Computed values

With HSE06, we obtain for an interstitial O atom close to the interface between SiO2 and 4H-SiC(11-20) (4H-SiC side of interface 2, 7.4 Å deep, C_1Si_1 in the 0 state, Si_4 in the -2 state) (remark: one site in one model) a net spin moment (charge state -2) of 0.00 μB, a length of the O atom's shortest bond, to Si (charge state -2) of 1.766 Å and an intrinsic atomic orbital (IAO) charge of the O atom (charge state -2) of -0.90 e.
Calculations on an Al vacancy near the interface of pseudomorphic Al0.25Ga0.75N on GaN(0001) (4.2 Å into the Al0.25Ga0.75N from interface 1, the Ga face, (0001), of GaN against Al0.25Ga0.75N, at a site bonded to 4 N) with HSE06 (remark: one site in one model) yield a net spin moment (charge state -3) of 0.00 μB and a shortest distance across the vacancy, N-N (charge state -3) of 3.51 Å.
With HSE06, we obtain for F_i point defect near the interface of a-HfO2 on a-InGaZn4O7 (on the a-HfO2 side, 1.9 Å from interface 1, bonds to Hf: 3 at charge +1, 4 at charge -1) (remark: one site in one model; the defect moves or rebonds away from this site) a net spin moment (charge state +1) of 0.00 μB, a length of the F atom's shortest bond, to Hf (charge state +1) of 2.127 Å and an intrinsic atomic orbital (IAO) charge of the F atom (charge state +1) of -0.47 e.
Calculations on near-interfacial V_O defect with one S atom added, a-HfO2 on a-SiO2 (distance from interface 1 into the amorphous HfO2: 0.3 Å) with HSE06 (remark: one site in one model; the passivant doesn't stay bonded at the defect) yield a net spin moment (charge state +6) of 0.00 μB, a length of the S atom's shortest bond, to O (charge state +6) of 1.423 Å and an intrinsic atomic orbital (IAO) charge of the S atom (charge state +6) of 1.64 e.
With HSE06, we obtain for near-interfacial V_O defect with one N atom added, a-SiO2 on a-InGaZnO4 (distance from interface 1 into the amorphous SiO2: 0.3 Å) (remark: one site in one model; the passivant doesn't stay bonded at the defect; its depth differs with its charge) a net spin moment (charge state +5) of 0.00 μB, a length of the N atom's shortest bond, to O (charge state +5) of 1.224 Å and an intrinsic atomic orbital (IAO) charge of the N atom (charge state +5) of 0.35 e.
Calculations on interstitial O near the interface of amorphous HfO2 on amorphous Al2O3 (1.8 Å into the amorphous HfO2 from interface 1, bonded to 2 Al + 1 O at charge +2, bonded to 4 Al at charge -2) with HSE06 (remark: one site in one model; its depth differs with its charge) yield a net spin moment (charge state +1) of 1 μB, a length of the O atom's shortest bond, to O (charge state +1) of 1.322 Å, an intrinsic atomic orbital (IAO) charge of the O atom (charge state +1) of -0.30 e and a largest Hirshfeld spin of one atom, on O (charge state +1) of 0.65 μB.
With HSE06, we obtain for interstitial Si near the interface of Si4O5N2 on Si(001) (depth 0.3 Å in amorphous Si4O5N2 measured from interface 1, bonds to 1 N and 3 Si in the +2 charge state and to 1 O and 2 Si in the -2 state) (remark: one site in one model; a charge may be bound only by the small cell) a net spin moment (charge state -1) of 1 μB, a length of the Si atom's shortest bond, to O (charge state -1) of 1.637 Å, an intrinsic atomic orbital (IAO) charge of the Si atom (charge state -1) of 1.04 e and a largest Hirshfeld spin of one atom, on Si (charge state -1) of 0.26 μB.
With HSE06, we obtain for an O vacancy with added NH near the interface of amorphous HfO2 on amorphous In2O3 (1.3 Å into the amorphous In2O3 from interface 1) (remark: one site in one model; the passivant doesn't stay bonded at the defect; the defect moves or rebonds away from this site; its depth differs with its charge) a net spin moment (charge state +5) of 1 μB and a largest Hirshfeld spin of one atom, on N (charge state +5) of 0.47 μB.
With HSE06, we obtain for an O vacancy near the interface of SiO2 on relaxed Si0.25Ge0.75(001) (0.0 Å into the amorphous SiO2 from interface 1, at a site bonded to 2 Si) (remark: one site in one model) a net spin moment (charge state 0) of 0.00 μB and a shortest distance across the vacancy, Si-Si (charge state 0) of 2.43 Å.
With HSE06, we obtain for Ga substituting for As near the interface of HfO2 on GaAs(110) (5.2 Å deep in GaAs, measured from interface 1 (upper (110) face of GaAs against HfO2), 4 Ga neighbours) (remark: one site in one model) a net spin moment (charge state 0) of 0.00 μB, a length of the Ga atom's shortest bond, to Ga (charge state 0) of 2.376 Å and an intrinsic atomic orbital (IAO) charge of the Ga atom (charge state 0) of -0.09 e.
Calculations on an interstitial H defect in the near-interface region of a HfO2/SiO2/Si0.75Ge0.25(001) stack with the Si0.75Ge0.25 strained to match Si (1.3 Å from the upper (001) face of Si0.75Ge0.25, interface 1, into amorphous SiO2, bonded to 1 Si (charge +1) or 1 Si (charge -1)) with HSE06 (remark: one site in one model) yield a net spin moment (charge state -1) of 0.00 μB, a length of the H atom's shortest bond, to Si (charge state -1) of 1.464 Å and an intrinsic atomic orbital (IAO) charge of the H atom (charge state -1) of -0.18 e.
Calculations on an O vacancy with added H and OH near the interface of HfO2/SiO2 on Si(001) (located 0.1 Å into the amorphous SiO2 film from interface 1, the upper (001) silicon surface) with HSE06 (remark: one site in one model) yield a net spin moment (charge state +2) of 0.00 μB.
Calculations on an Ge atom on the Ga site of a Ga dangling bond backed by three N, near the interface of SiO2 on the polar faces of GaN (SiO2/GaN interface 1, gallium-polar (0001) orientation of the GaN, 0.6 Å into the GaN) with HSE06 (remark: one site in one model) yield a net spin moment (charge state -2) of 0.00 μB, a length of the Ge atom's shortest bond, to N (charge state -2) of 1.951 Å and an intrinsic atomic orbital (IAO) charge of the Ge atom (charge state -2) of 0.62 e.
Calculations on an Al vacancy near the SiO2/Al0.25Ga0.75N interface, polar faces of Al0.25Ga0.75N (0.6 Å into the Al0.25Ga0.75N from interface 1, the metal face, (0001), of Al0.25Ga0.75N against SiO2, at a site bonded to 3 N + 1 O) with HSE06 (remark: one site in one model; a broken-symmetry spin state) yield a net spin moment (charge state 0) of 1 μB, a shortest distance across the vacancy, N-O (charge state 0) of 2.84 Å and a largest Hirshfeld spin of one atom, on N (charge state 0) of -0.77 μB.
Calculations on N_O with added H near the a-Al2O3/a-InGaZn4O7 interface (distance from interface 1 into the amorphous InGaZn4O7: 2.2 Å) with HSE06 (remark: one site in one model) yield a net spin moment (charge state 0) of 0.00 μB.
Calculations on an adsorbed aluminum atom on freestanding single-layer arsenene (β phase) with HSE06 (remark: such sites, shapes and spins missed their lab check) yield a net spin moment (charge +1) of 0.0 μB, a distance from the Al atom to its nearest neighbour, As (charge +1) of 2.37 Å, a height of the Al atom above the sheet's outer atomic plane (charge +1) of 0.09 Å, a Bader charge of the Al atom (charge +1) of 1.94 e, a net spin moment (charge 0) of 1 μB and a distance from the Al atom to its nearest neighbour, As (charge 0) of 2.38 Å.